Crystal & System & Functional & Remark & Infrared intensity (per cell, summed over both in-plane directions) [km/mol] \\
\hline
α-cristobalite SiO2(101) with 4.9 single silanols per nm² & band of the bend of OH bonded to B (mixed with the B-O stretch of OH bonded to B; the 2nd highest in wavenumber of 3 such; one mode per cell) at the reacting site before the step B-O-H* + Hf(NMe2)4 → B-O-Hf(NMe2)3* + HNMe2 (earlier: BCl3 binds at O-H and loses Cl as HCl, then H2O replaces the grafted group's Cl with OH, releasing HCl (twice)), 1.6 nm² cell & GGA-PBEsol & not checked against measurements; rough, from few k-points & 21 \\